| Crystal | Symmetry | Case | Theory | Remark | Result | lab value |
|---|---|---|---|---|---|---|
| S3 Se1 W2 | Pm | - | PBE+D3(BJ) | - | enthalpy of formation -0.86 eV per atom | - |
| BC8 germanium | - | 4 GPa | GFN1-xTB (tight binding) | - | density of states within about 0.2 eV of the Fermi energy 0.173 states/eV per atom | - |
| 3C-silicon carbide | - | 2 GPa | PBE | - | computed E<sub>g</sub> (direct) 4.537 eV | SiC (cubic, F-43m) at ambient pressure: smallest direct gap = 6.0 eV (300 K) |
| Cr1 N4 Nb2 W1 | P-3m1 | - | PBE | not the ground state | ρ 9.754 g/cm³; mean nearest-neighbour distance 2.165 Å; a-axis lattice constant 2.899 Å; unit-cell edge length c 11.17 Å; average distance from the Nb site to its 6 nearest neighbors 2.209 Å | - |
| Al4 As3 Ga2 Sb3 | Cm | [100], [010] shear strain component = +4.5% | BLYP | - | strain energy per atom 6.911 meV/atom; shear stress τ 1.752 GPa | - |
| Al2 B1 Ga1 N4 | Ama2 | - | PBE+D3(BJ) | doubtful: it includes the strain energy of another functional's geometry | total energy with respect to the I-4-ordered phase 5.429 meV/atom | - |
| rubidium hydroxide | P2<sub>1</sub>/m | +1.5% biaxial strain parallel to (010) | r²SCAN | - | conduction-band effective mass 0.44 m0 | - |
| Al1 Se3 Y1 | P6<sub>3</sub>/mmc | - | PW91 | doubtful: it includes the strain energy of another functional's geometry | enthalpy of formation -1.28 eV per atom | - |
| GaS | R-3m | -3% uniaxial strain along [1-100], other dimensions held | PET-MAD-S 1.6+D3(BJ) (machine-learned potential) | - | min. optical phonon freq. at Γ (imag. as negative) 74.69 cm⁻¹ | - |
| Ca1 Co2 O4 | Fd-3m | - | MS2 | doubtful: it includes the strain energy of another functional's geometry | structural energy difference relative to the Pnma form 89.64 meV/atom | - |
| Al3 Cu2 Rh1 | Fmm2 | - | r²SCAN | - | enthalpy of formation -0.33 eV per atom | - |
| Hf1 La3 Mn5 O14 | P321 | - | PBE+U | - | maximum atom-resolved spin moment 4.250 Bohr magnetons | - |